Within r²SCAN+rVV10, the reaction O-[C4H12NSi]* + HfCpCl3 → O-Hf(C5H5)Cl2* + [C4H12NSi]Cl (HfCpCl3 = trichloro(cyclopentadienyl)hafnium) at a full inhibitor layer of bis(dimethylamino)dimethylsilane (bound by SiMe2(NMe2)2 + H* → SiC4H12N* + C2H7N; 1.7 per nm²), less one molecule per cell, on a-HfO2 with an OH site density of 6.7 sites/nm² (cell footprint 1.19 nm²) (remark: one patch of a glass that a learned potential made) is found to have a q_B(reacting O, TS) from Bader charge analysis of -1.32 e, a q_B(reacting Si, TS) from Bader charge analysis of 2.93 e, a q_B(reacting Hf, TS) from Bader charge analysis of 2.41 e and a q_B(reacting Cl, TS) from Bader charge analysis of -0.75 e.